{"compound": "Br-loss channel forming TiBr⁻ in DEA to gaseous TiBr2", "method": "r2SCAN-D4//ωB97X-D3(BJ)", "remark": "not checked against measurements", "thermochemical threshold energy at 0 K [eV]": 3.43}
{"compound": "cubic GaAs", "system": "Cd-for-Ga substitution (Cd_Ga), q = -1, n_def = 1 × 10²⁰ cm⁻³, no scattering by free carriers", "method": "r2SCAN + T-matrix and Boltzmann transport", "remark": "this method missed its lab check on dopants that give free carriers; the defect's scattering is probably a little low", "mean phonon-defect scattering rate from the force-constant change alone (0.5 THz) [ns⁻¹]": 0.012, "mean phonon-defect scattering rate from the force-constant change alone (1 THz) [ns⁻¹]": 0.26, "mean phonon-defect scattering rate from the force-constant change alone (1.5 THz) [ns⁻¹]": 4.6, "mean phonon-defect scattering rate from the force-constant change alone (2 THz) [ns⁻¹]": 67, "mean phonon-defect scattering rate from the force-constant change alone (3 THz) [ns⁻¹]": 33, "mean phonon-defect scattering rate from the force-constant change alone (4 THz) [ns⁻¹]": 1.0}
{"compound": "bare (010) surface of NiSi (space group Pnma, b < a and b < c)", "system": "surface Ni atom (bonded to H and 4 Si, and to Ge of the adsorbate; 0.1 Å above the adsorbate-free surface's top heavy atom) beside reacted GeH4 (split into GeH3 (on Ni and Si) and H (on Si)), adsorbed at an areal density of 0.89/nm²", "method": "RPBE ΔSCF on r2SCAN+rVV10 geometries", "remark": "its lab check passed, but had no case like this; the thin slab distorts; the surface is metastable, as it has a lower form; its calibration, in a metal, may not carry over; other products may be lower", "core-level Ni 2p3/2 binding energy (from the Fermi level, calibrated to one measured line) [eV]": 853.16}
{"compound": "bare Mo(110) surface", "system": "reaction MoCl5 → MoCl5* (between the inhibitors) at a full inhibitor layer of butanethiol (bound by BuSH → C4H9S* + ½ H2; 5.9 per nm²), 1.54 nm² supercell", "method": "rev-vdW-DF2//r2SCAN+rVV10", "remark": "not checked against measurements; the adsorbed precursor is ionized, so this holds only at about one per cell; the inhibitors move aside, over an unknown barrier; the top may be a constrained point on the way into the layer", "activation barrier (from the adsorbed state) [eV]": 3.00}